Task: estimate the HSE06 result for the intermetallic Au$_{3}$Cu(11-20) surface [R-3m] (slab thickness = 8.5 Å) (remark: doubtful: it includes the strain energy of another functional's geometry).
Answer: surface energy σ 1.09 J/m²

Q: What does r2SCAN give for the intermetallic Au$_{2}$Ag$_{3}$Cu$_{2}$(100) surface [Cmmm] (slab thickness = 10.2 Å)?
A: The surface energy σ is 1.15 J/m².

Q: What does r2SCAN give for the intermetallic Co$_{4}$Cu$_{3}$(11-20) surface [R-3m] (slab thickness = 3.7 Å)?
A: The surface energy σ is 2.25 J/m².

Q: What does HISS give for a (010) slab of scandium rhodium cobalt germanide Sc$_{3}$RhCo$_{2}$Ge$_{3}$ [Amm2] (slab thickness = 22.1 Å) (remark: doubtful: it includes the strain energy of another functional's geometry)?
A: The surface energy σ is 2.26 J/m².

Q: What does r²SCAN+D4 give for a (100) slab of zinc oxide ZnO [Pbca] (slab thickness = 8.2 Å)?
A: The surface energy σ is 0.85 J/m².

Q: What does HSE06 give for the intermetallic SrCaAu$_{2}$Ga$_{2}$(11-20) surface [P-3m1] (slab thickness = 4.6 Å) (remark: doubtful: it includes the strain energy of another functional's geometry)?
A: The surface energy σ is 0.83 J/m².

Q: What does rMS-RPBEl give for the intermetallic La$_{4}$Sc(101) surface [I4/mmm] (slab thickness = 10.7 Å) (remark: doubtful: it includes the strain energy of another functional's geometry)?
A: The surface energy σ is 0.87 J/m².

Task: estimate the PBEsol result for a (001) slab of aluminum niobium oxide AlNbO$_{4}$ [P2/c] (slab thickness = 12.2 Å).
Answer: surface energy σ 1.49 J/m²

Q: What does r2SCAN give for the intermetallic Sc$_{5}$Al$_{3}$(100) surface [I4/mmm] (slab thickness = 4.3 Å)?
A: The surface energy σ is 1.20 J/m².

Task: estimate the GAM result for the intermetallic Au$_{2}$Ag$_{8}$Zn(001) surface [C2/m] (slab thickness = 12.3 Å) (remark: doubtful: it includes the strain energy of another functional's geometry).
Answer: surface energy σ 0.80 J/m²

Task: estimate the SCAN+rVV10 result for the (11-20) surface of LaPtPdIn [P-6m2] (11.5 Å film) (remark: doubtful: it includes the strain energy of another functional's geometry).
Answer: surface energy σ 1.28 J/m²

Task: estimate the r²SCAN+SOC result for a (11-20) slab of strontium hafnium phosphide SrHfP$_{2}$ [R3m] (slab thickness = 5.7 Å) (remark: doubtful: it includes the strain energy of another functional's geometry).
Answer: surface energy σ 1.18 J/m²

Q: What does HISS give for the Cu$_{2}$SiTe$_{3}$(010) surface [Cc] (slab thickness = 12.5 Å) (remark: doubtful: it includes the strain energy of another functional's geometry)?
A: The surface energy σ is 0.59 J/m².

Task: estimate the HSE06 result for the NaO$_{2}$Cl(001) surface [C2/c] (slab thickness = 11.4 Å).
Answer: surface energy σ 0.15 J/m²

Q: What does r²SCAN+D3(BJ)+SOC give for the Zn$_{4}$CdS$_{2}$Te$_{3}$(11-20) surface [R3m] (slab thickness = 4.2 Å) (remark: doubtful: it includes the strain energy of another functional's geometry)?
A: The surface energy σ is 0.36 J/m².

Q: What does HSE06 give for the intermetallic TaNb$_{2}$(001) surface [I4/mmm] (slab thickness = 4.9 Å) (remark: doubtful: it includes the strain energy of another functional's geometry)?
A: The surface energy σ is 2.37 J/m².